DFT results

[DFT (r2SCAN)] Rh6PdCu [C2/m]: volume = 14 Å³/atom
[DFT (r2SCAN)] Pd5Ag [C2/m]: volume = 15 Å³/atom
[PET-OMat-S (machine-learned potential)] Co7Cu5 [P3m1]: volume = 11 Å³/atom
[DFT (PBEsol)] BeAs2 [P2_1/c], under 5 GPa: volume = 18 Å³/atom
[PET-OMat-S (machine-learned potential)] Ti2HfSi3 [C2]: volume = 16 Å³/atom
[DFT (r2SCAN)] AlHg2CuTe4 [Pmn2_1], uniaxially strained by -1% along [100]: volume = 31 Å³/atom
[DFT-LDA] Ga3Zn4CuY2 [P-4m2]: volume = 17 Å³/atom
[DFT (r2SCAN)] AlIr4Nb2Ti [R-3m]: volume = 15 Å³/atom
[DFT-LDA] CsKNaYCl6 [F-43m]: volume = 28 Å³/atom
[DFT (PBEsol)] Tl2Ag2SeS [Pmma]: volume = 23 Å³/atom
[DFT (r2SCAN)] Sc2GeSe [Pmmn]: volume = 21 Å³/atom
[optB88-vdW] alpha-nitrogen (N): volume = 20 Å³/atom